Simulation summary

formula & space group & theory & result \\
\hline
C9H6BrClS & P21/c & r2SCAN+rVV10 & nearest neighbours (C–H) 1.08 Å; nearest neighbours (C–C) 1.37 Å; nearest neighbours (C–S) 1.72 Å; nearest neighbours (C–Cl) 1.74 Å; nearest neighbours (C–Br) 2.01 Å \\
Rh5 Zn1 & #65 & r2SCAN & nearest neighbours (Rh–Rh) 2.65 Å; nearest neighbours (Rh–Zn) 2.68 Å \\
La2BiAs3 & Imm2 & r2SCAN+rVV10 & nearest neighbours (Bi–As) 2.83 Å; nearest neighbours (La–As) 3.05 Å \\
B2 Fe5 Nb1 Ti2 & #127 & r2SCAN & nearest neighbours (Fe–B) 2.04 Å; nearest neighbours (Nb–Fe) 2.48 Å; nearest neighbours (Ti–B) 2.52 Å \\
Ag2 In3 Ti3 & #71 & r2SCAN & nearest neighbours (Ag–In) 2.87 Å; nearest neighbours (Ti–Ag) 2.91 Å; nearest neighbours (Ti–Ti) 2.92 Å; nearest neighbours (Ti–In) 2.96 Å \\
Fr2Rb3AtO6 & C2/m & r2SCAN & nearest neighbours (At–O) 2.03 Å; nearest neighbours (Rb–O) 2.81 Å; nearest neighbours (Fr–O) 2.96 Å \\
NaCdZn2F7 & Imma & r2SCAN & nearest neighbours (Zn–F) 2.00 Å; nearest neighbours (Cd–F) 2.19 Å; nearest neighbours (Na–F) 2.27 Å \\
Ga1 Rh1 Se3 & #11 & r2SCAN+rVV10 & nearest neighbours (Ga–Se) 2.35 Å; nearest neighbours (Rh–Se) 2.46 Å \\
Y3Ni2CuAl3 & P-62m & r2SCAN & nearest neighbours (Cu–Al) 2.57 Å; nearest neighbours (Ni–Al) 2.71 Å; nearest neighbours (Y–Ni) 2.87 Å \\
Cu4OF5 & P2/c & r2SCAN+U & nearest neighbours (Cu–O) 1.90 Å; nearest neighbours (Cu–F) 1.92 Å \\
Au2SeCl6 & C2/c & r2SCAN+rVV10 & nearest neighbours (Se–Cl) 2.18 Å; nearest neighbours (Au–Cl) 2.32 Å \\
ordered Zr0.5Ti0.5Cu2 & #123 & r2SCAN & nearest neighbours (Cu–Cu) 2.55 Å; nearest neighbours (Ti–Cu) 2.57 Å; nearest neighbours (Zr–Cu) 2.78 Å \\
Nb3 V1 & #63 & r2SCAN & nearest neighbours (V–V) 2.77 Å; nearest neighbours (Nb–V) 2.79 Å \\
Co3 Ni4 V1 & #139 & r2SCAN & nearest neighbours (Co–Co) 2.44 Å; nearest neighbours (Ni–Ni) 2.44 Å; nearest neighbours (V–Co) 2.44 Å \\
Ni1 Se5 V2 & #63 & r2SCAN+rVV10 & nearest neighbours (Ni–Se) 2.28 Å; nearest neighbours (V–Se) 2.45 Å \\
Ba8 Bi5 F1 & #82 & r2SCAN+rVV10 & nearest neighbours (Ba–F) 3.26 Å; nearest neighbours (Ba–Bi) 3.44 Å \\
Ti5VPd4 & P4/mmm & r2SCAN & nearest neighbours (Ti–V) 2.66 Å; nearest neighbours (Ti–Pd) 2.74 Å \\
K1 Li1 Pb1 Se2 & #12 & r2SCAN+rVV10 & nearest neighbours (Li–Se) 2.54 Å; nearest neighbours (Pb–Se) 2.78 Å; nearest neighbours (K–Se) 3.20 Å \\
Ru1 Ta1 Ti4 & #12 & r2SCAN & nearest neighbours (Ti–Ru) 2.53 Å; nearest neighbours (Ti–Ti) 2.70 Å; nearest neighbours (Ta–Ru) 2.76 Å \\
LaAg2CuF8 & P-1 & r2SCAN & nearest neighbours (Cu–F) 1.85 Å; nearest neighbours (Ag–F) 2.20 Å; nearest neighbours (La–F) 2.38 Å \\
Cr1 Fe8 Sc3 & #160 & r2SCAN & nearest neighbours (Fe–Fe) 2.45 Å; nearest neighbours (Sc–Fe) 2.85 Å; nearest neighbours (Cr–Fe) 2.88 Å \\
ordered Zr0.5Ti1.5Mn & #123 & r2SCAN & nearest neighbours (Ti–Mn) 2.54 Å; nearest neighbours (Zr–Zr) 3.02 Å \\
Bi3 Sb3 Y8 & #5 & r2SCAN+rVV10 & nearest neighbours (Y–Sb) 3.08 Å; nearest neighbours (Y–Bi) 3.12 Å \\
RbLiHo2O4 & Cmcm & r2SCAN & nearest neighbours (Li–O) 1.91 Å; nearest neighbours (Ho–O) 2.23 Å; nearest neighbours (Rb–O) 2.89 Å \\